Computed values

crystal, case, functional, remark, minimum Co-Ir distance [Å], Bader charge of the Co solute [e], "Δδn (normal expansion, relative to clean GB) [Å]", Co impurity moment [μB]
Co at the Σ5 [001] symmetric tilt grain boundary with (310) boundary plane in fcc Ir, "substituting for Ir, 4.28 solute atoms per nm²", r²SCAN, the solute's site lies off the boundary plane, 2.39, 0.56, -0.17, 1.96